| Formula | Symmetry | Functional | Formation energy [eV/atom] |
|---|---|---|---|
| LaNi3Si2 | P6/mmm | r2SCAN meta-GGA | -0.60 |